Computed values

Q: What does DFT (PBE) give for YAl2Ge2 (yttrium aluminum germanide) [No. 164]?
A: The net magnetic moment μ is 0.0 μ_B/atom.

Q: What does DFT (PBE) give for ZrSiTe [P4/nmm]?
A: The net magnetic moment μ is 0.0 μ_B/atom.

Q: What does HSE06+D3 give for Pb3Br2F4 [No. 164]?
A: The net magnetic moment μ is 0.0 μ_B/atom.

Task: estimate the r²SCAN+rVV10 result for CsBaAs [F-43m].
Answer: net magnetic moment μ 0.0 μ_B/atom

Task: estimate the r²SCAN+rVV10 result for marcasite FeS2 [No. 58].
Answer: net magnetic moment μ 0.0 μ_B/atom

Q: What does r²SCAN+rVV10 give for Sr2SbI [No. 166]?
A: The net magnetic moment μ is 0.0 μ_B/atom.

Q: What does DFT (r2SCAN) give for La2Rh2Ga [Cmce]?
A: The net magnetic moment μ is 0.0 μ_B/atom.

Task: estimate the DFT (r2SCAN) result for intermetallic ZrCu2Zn [No. 225].
Answer: net magnetic moment μ 0.0 μ_B/atom